TaPd5 in Cmmm, +2.4% (010) biaxial strain, out-of-plane dimension fixed
functional: optB88-vdW
density of electronic states g(E) within roughly 0.2 eV on either side of the Fermi level: 0.541 states/eV per atom